Computed values

NaAcPb2S4 (I4/mmm), Cd substituting for Na, 1 in 4 / HSE06 / calculated widest gap near the Fermi level: 1.342 eV / calculated gap between filled and empty levels: 0.000 eV
MgTbNi (Cmcm) / PET-OMat-S (machine-learned potential) / formation energy: -0.3 eV/atom
Ta3VN4 (P-6m2), neutral Ta vacancy defect (site 2 of 2), 32-atom cell / GGA-PBEsol / calculated gap between filled and empty levels: 0.000 eV
CuAgIn2Te4 (Pm) / GGA-PBEsol / density of states within about 0.4 eV of the Fermi level: 0.130 states/eV per atom / energy of mixing from AgInTe2 and CuInTe2 in the Pmn21 structure: 1.602 meV/atom
PdNb2S2Se4 (C2/m), neutral S-on-Se antisite defect (next to 2 Nb and 1 Pd), 27-atom cell, from the pure elements / SevenNet-l3i5 (machine-learned potential) (remark: doubtful: it includes the strain energy of another functional's geometry) / formation energy: -0.1 eV
TiTaNbCo9 (P4mm), neutral Ta vacancy, 48-atom cell / GGA-PBEsol (remark: doubtful) / density of states within about 0.4 eV of the Fermi level: 1.297 states/eV per atom / spin polarisation near the Fermi level: -13.98 % / net spin moment of the cell: 9.767 μB / largest spin moment on one atom: 0.826 μB
MgY3Ag4 (P4/mmm), neutral Ag vacancy defect, 32-atom cell, from the pure elements / GGA-PBEsol / formation energy: 1.2 eV
Hf2ZnC (P21/m), neutral Zn vacancy defect, 32-atom cell / HSE06 / density of states within about 0.4 eV of the Fermi level: 0.332 states/eV per atom
Nb5Si3 (Fmmm), Sc-on-Nb substitution (4-fold site), 1 in 20 / r2SCAN-L / density of states within about 0.4 eV of the Fermi level: 0.374 states/eV per atom
ScAuGa (P-62m) / r²SCAN / density of states within about 0.4 eV of the Fermi level: 0.291 states/eV per atom
Be2Zn5S4Se3 (R3m), neutral Zn interstitial, 56-atom cell / r²SCAN / net spin moment of the cell: 0.000 μB / largest spin moment on one atom: 0.000 μB
KCoCl3, film with its surfaces parallel to the (10-10) planes, about 12 Å thick (on the ordered crystal's own axes), with Rb for the outermost K / PBEsol+DMFT / largest lasting moment of a d shell in the paramagnet: 2.849 μB / largest instantaneous moment of a d shell: 2.876 μB
KNa2VSe4 (I-42m), (100) surface, 7.5 Å film / GGA-PBEsol / ionization potential: 5.7 eV
Co5Ni3Si4 (Pm), neutral Si vacancy defect (site 4 of 4), 24-atom cell / HSE06 / density of states within about 0.4 eV of the Fermi level: 0.259 states/eV per atom / spin polarisation near the Fermi level: -7.55 % / net spin moment of the cell: 14.35 μB / largest spin moment on one atom: 1.839 μB
(110)-oriented ZnAl3 surface (P4/mmm), 10.0 Å film / r2SCAN+D3(BJ)-ATM / calculated band gap: 0.0 eV
Cd6S5Se (Cm) / r²SCAN / volume: 26 Å³/atom